Calculated properties

| crystal | space group | theory | mean atomic volume [Å³ per atom] |
|---|---|---|---|
| WRu3 intermetallic | P4/mmm | PBEsol | 14.0 |